{"formula": "GaAl4As5", "sg": "Imm2", "xc": "DFT (PBEsol)", "lowest optical phonon at the zone centre (negative if imaginary) [cm⁻¹]": 66.17}
{"formula": "Li4AgCuBi2", "sg": "R3m", "xc": "DFT (PBE)", "remark": "doubtful", "density of states within about 0.4 eV of the Fermi level [states/eV per atom]": 0.107}
{"formula": "RbBF4", "sg": "Cmcm", "case": "neutral Rb vacancy, 36-atom cell, from the pure elements", "xc": "SevenNet-l3i5+D3(BJ) (machine-learned potential)", "defect formation energy [eV]": 5.19}
{"formula": "rhombohedral TiGa3O6", "sg": "R3", "xc": "DFT (PBE)", "net moment [μB/atom]": 0.09}
{"formula": "In2PSb", "case": "(11-20) film, about 9 Å thick ({110} on the underlying cubic axes), with As for the outermost Sb", "xc": "revPBE+D3(BJ)", "electron affinity [eV]": 3.95}
{"formula": "Mg2Cd3HgTe6", "sg": "C2", "xc": "PET-MAD-S 1.6+D3(BJ) (machine-learned potential)", "volume [Å³/atom]": 34.1}
{"formula": "ordered In0.5Ga0.5N", "case": "(11-20) thin film, thickness ≈ 8 Å, indices referred to the ordered cell, Y substituted for the outermost In", "xc": "HSE06@PBE", "theoretical smallest direct gap [eV]": 2.300}
{"formula": "tetragonal ordered PbHf0.5Zr0.5O3", "sg": "P4mm", "xc": "PW91", "remark": "doubtful: it includes the strain energy of another functional's geometry", "energy of mixing from PbHfO3 and PbZrO3 in the P4mm structure [meV/atom]": 0.246}
{"formula": "Ti", "case": "(10-10) film, about 11 Å thick, with Ta for the outermost Ti", "xc": "DFT (PBEsol)", "density of states within about 0.2 eV of the Fermi level [states/eV per atom]": 1.294}
{"formula": "Mo2S3Se", "sg": "C2/m", "xc": "PET-MAD-S 1.6+D3(BJ) (machine-learned potential)", "volume [Å³/atom]": 18.6}
{"formula": "monoclinic TaSnSe4", "sg": "P2/m", "case": "2D sheet, 2L", "xc": "PBE+D3(BJ)", "mean distance to the nearest neighbour [Å]": 2.609, "height between the outermost atoms [Å]": 9.104, "mean spacing of the layers [Å]": 5.942}
{"formula": "orthorhombic magnesium silicon nitride (010)", "case": "t_film = 16.2 Å", "xc": "DFT (PBE)", "ionization energy [eV]": 5.48}
{"formula": "Al2NP", "sg": "R3m", "xc": "PET-OMat-S (machine-learned potential)", "volume [Å³/atom]": 15.2}
{"formula": "monoclinic ordered Hf0.5Zr0.5S2", "sg": "P21/m", "case": "2D sheet, 2L", "xc": "PBE+D3(BJ)", "ionization energy [eV]": 6.33}
{"formula": "B2 LiAg (110)", "case": "t_film = 9.0 Å", "xc": "DFT-LDA", "work function [eV]": 3.73}
{"formula": "monoclinic TaW3N4", "sg": "C2", "case": "neutral vacant nitrogen site (next to 1 Ta and 5 W), periodic cell with 24 atoms", "xc": "DFT (PBE)", "density of states within about 0.4 eV of the Fermi level [states/eV per atom]": 0.355}
{"formula": "monoclinic AlIn2B3N6", "sg": "Cm", "xc": "DFT (PBEsol)", "mean electron mass [m_e]": 0.31}
{"formula": "cubic Co3NiAl4", "sg": "Im-3m", "xc": "DFT-LDA", "net moment [μB/atom]": 0.00}
{"formula": "NaAgCl2", "sg": "P4/mmm", "xc": "DFT (PBE)", "mean electron mass [m_e]": 0.31}
{"formula": "SrCaIr3O8", "sg": "R3m", "case": "F substituting for O (site 3 of 4), 1 in 16", "xc": "DFT (PBEsol)", "lattice constant a [Å]": 6.322, "lattice constant c [Å]": 15.19, "mean distance from the doped site to its 2 nearest neighbours [Å]": 2.120, "change in volume per atom [%]": 0.749}
{"formula": "ordered GaTe0.5Se0.5", "case": "2D sheet", "xc": "DFT (PBEsol)", "lattice constant a [Å]": 3.907, "height between the outermost atoms [Å]": 4.890}
{"formula": "Fe2CoNi", "sg": "P4/mmm", "case": "Mn substituting for Fe (next to 8 Co and 4 Fe), 16.7% Mn", "xc": "AM05", "density of states within about 0.4 eV of the Fermi level [states/eV per atom]": 1.190, "spin polarisation near the Fermi level [%]": -1.61, "net spin moment of the cell [μB]": 15.52, "largest spin moment on one atom [μB]": 2.535}
{"formula": "2H-MoTe2", "sg": "P63/mmc", "case": "sheet, 1 layer", "xc": "vdW-DF-cx", "hole mass (harmonic mean over directions) [m_e]": 0.696}
{"formula": "zabuyelite (lithium carbonate)", "sg": "C2/c", "case": "(001) face, t_film = 8.7 Å", "xc": "RPBE", "electron affinity [eV]": 0.99}
{"formula": "Al7InP3As2Sb3", "sg": "Pm", "xc": "DFT (PBEsol)", "volume [Å³/atom]": 24.7}
{"formula": "orthorhombic Au4In7Bi", "sg": "Amm2", "xc": "DFT (PBE)", "lattice constant a [Å]": 4.746, "lattice constant b [Å]": 9.581, "lattice constant c [Å]": 13.42}
{"formula": "tetragonal ordered Hf0.5Zr0.5Ge0.5Sn0.5O4", "sg": "I-4", "case": "neutral interstitial lithium, 24-atom supercell, referenced to the pure elements", "xc": "PET-OMat-S (machine-learned potential)", "defect formation energy [eV]": 0.19}
{"formula": "InGa4Al3As8", "sg": "Pm", "xc": "DFT (PBEsol)", "mean distance from As to its 4 nearest neighbours [Å]": 2.477}
{"formula": "Na2IrO3", "sg": "C2/m", "case": "neutral Na vacancy (site 3 of 3), 36-atom cell, from the pure elements", "xc": "r2SCAN meta-GGA", "remark": "doubtful: it includes the strain energy of another functional's geometry", "defect formation energy [eV]": 2.31}
{"formula": "monoclinic FeCo2Se4", "sg": "C2/m", "xc": "DFT (PBE)", "lattice constant a [Å]": 12.24, "lattice constant b [Å]": 3.542, "lattice constant c [Å]": 6.209, "density [g/cm³]": 6.981, "mean distance to the nearest neighbour [Å]": 2.388, "β of the conventional cell [°]": 120.1}
{"formula": "In4Sb3As", "sg": "P-43m", "case": "neutral As-on-In antisite, 32-atom cell", "xc": "DFT (PBE)", "remark": "doubtful", "net spin moment of the cell [μB]": 0.239, "largest spin moment on one atom [μB]": 0.030}
{"formula": "3C-SiC", "sg": "F-43m", "case": "(110) surface, 4.6 Å film, hydrogen-capped", "xc": "DFT-LDA", "theoretical band gap [eV]": 2.59, "experiment": "bulk SiC (beta, F-43m): band gap = 2.4 eV"}